Calculated properties

ZnSiP2 (zinc silicon diphosphide) [R3m] / DFT (PBE) (remark: doubtful: it includes the strain energy of another functional's geometry) / E_f -0.20 eV/atom; vs experiment: ZnSiP2 (I-42d): formation enthalpy -123.9 kJ/mol, or -0.321 eV/atom
Pt2SSe2Te [Cm] / DFT (PBEsol) / E_f -0.39 eV/atom
Mg2Y4Ni2CuAg [Amm2] / DFT-LDA / E_f -0.35 eV/atom
Ba2SrTi3O9 [Amm2] / rSCAN (remark: doubtful: it includes the strain energy of another functional's geometry) / E_f -3.44 eV/atom